Calculated properties

Task: estimate the r²SCAN result for orthorhombic BaYGaTe4 [Pnma, #62].
Answer: theoretical least direct gap 1.51 eV